At the GGA-PBEsol level, neutral antisite antimony on the hafnium sublattice in SrHfNi2Sb2 (No. 160) (calculated in a cell of 24 atoms) shows a density of states N(E) averaged over approximately E$_{F}$ ± 0.4 eV of 0.288 states/eV per atom.

At the GGA-PBE level, BaSrRu2O6 (Imm2) shows a density of states N(E) averaged over approximately E$_{F}$ ± 0.4 eV of 0.491 states/eV per atom, a spin polarization near E$_{F}$ of -24.48 % and a maximum spin magnetic moment on a single atom of 1.331 Bohr magnetons.

At the optB86b-vdW level, NbMo$_{3}$S$_{8}$ (Imm2, no. 44) (remark: doubtful) shows a density of states N(E) averaged over approximately E$_{F}$ ± 0.4 eV of 0.242 states/eV per atom.

According to DFT-LDA, a neutral vacant Nb site in Nb$_{2}$MoN$_{3}$ (P-6m2, no. 187) (supercell size: 24 atoms) (remark: doubtful) has a density of states N(E) averaged over approximately E$_{F}$ ± 0.4 eV of 0.355 states/eV per atom.

According to DFT-LDA, O on the N site in Ta$_{2}$CN (P3m1, no. 156) (25% O doping, -3% biaxial strain in the (0001) plane) has a density of states N(E) averaged over approximately E$_{F}$ ± 0.4 eV of 0.462 states/eV per atom.

According to GGA-PBEsol, CoNi$_{3}$Si$_{8}$ (Cmmm, no. 65) has a density of states N(E) averaged over approximately E$_{F}$ ± 0.4 eV of 0.193 states/eV per atom.

According to r2SCAN meta-GGA, Cu on the Pd site in LiPd$_{2}$Sn (Fm-3m, no. 225) (1 in every 16 substituted) has a density of states N(E) averaged over approximately E$_{F}$ ± 0.4 eV of 0.364 states/eV per atom.

At the GGA-PBE level, Ti on the vanadium site in MnVO$_{4}$ (Cmmm, no. 65) (25% Ti substitution) (remark: doubtful) shows a density of states N(E) averaged over approximately E$_{F}$ ± 0.4 eV of 0.312 states/eV per atom and a spin polarization near E$_{F}$ of 11.43 %.

At the GGA-PBEsol level, Na4Fe3ZnAs4 (Pmm2) shows a density of states N(E) averaged over approximately E$_{F}$ ± 0.4 eV of 0.622 states/eV per atom, a spin polarization near E$_{F}$ of -34.61 % and a maximum spin magnetic moment on a single atom of 2.672 Bohr magnetons.

According to rev-vdW-DF2, NbMo$_{3}$Se$_{5}$Te$_{3}$ (P3m1, no. 156) has a density of states N(E) averaged over approximately E$_{F}$ ± 0.4 eV of 0.259 states/eV per atom, a spin polarization near E$_{F}$ of -1.79 % and a maximum spin magnetic moment on a single atom of 0.073 Bohr magnetons.

According to DFT-LDA, MnNiP (Pnma, no. 62) has a density of states N(E) averaged over approximately E$_{F}$ ± 0.4 eV of 0.627 states/eV per atom, a spin polarization near E$_{F}$ of -46.71 % and a maximum spin magnetic moment on a single atom of 2.127 Bohr magnetons.

According to GGA-PBEsol, Pd$_{3}$Ru$_{2}$PtSi$_{3}$ (Amm2, no. 38) has a density of states N(E) averaged over approximately E$_{F}$ ± 0.4 eV of 0.597 states/eV per atom.